Computed values

Crystal	Symmetry	System	Theory	Result
ScNbO4	Cmmm	+0.8% uniaxial strain along [100]	DFT (PBEsol)	longest O bond length in the first coordination shell 2.139 Å; ⟨ε_⊥⟩ -0.112 %
RhAgP2O8	C2/m	+2% biaxial strain in the (001) plane	DFT (r2SCAN)	longest O bond length in the first coordination shell 1.569 Å; (001) out-of-plane strain -1.740 %